r2SCAN meta-GGA predicts that Hf$_3$Ti$_2$Al$_3$ in P6$_3$/mcm has a states at Fermi level with spin-orbit coupling of 0.86 per eV per atom and a cohesive energy with spin-orbit coupling of 5.16 eV/atom.
HSE06 hybrid DFT gives CuAl$_2$Cl$_8$ (copper(II) tetrachloroaluminate) in P2$_1$/c a calculated least direct gap of 2.93 eV.
r2SCAN meta-GGA gives Sc2CuAu2ZnAl2 in P-4m2 an electrons per atom (filled shells, Sc 3d) of 2.1, a band centre from the Fermi level (filled shells, Sc 3d) of -2.54 eV, an electrons per atom (filled shells, Cu 3d) of 9.7, a band centre from the Fermi level (filled shells, Cu 3d) of -3.28 eV, an electrons per atom (filled shells, Au 5d) of 9.5 and a band centre from the Fermi level (filled shells, Au 5d) of -5.70 eV.
r2SCAN meta-GGA gives Sn$_2$O(CN$_2$) (tin(II) oxide carbodiimide) in Pccn a bulk over shear modulus of 1.32, a longitudinal sound speed of 3.31 km/s, a transverse sound speed of 2.03 km/s, a mean sound speed of 2.25 km/s, a Debye temperature of 260 K and a minimum lattice thermal conductivity of 0.62 W/(m K).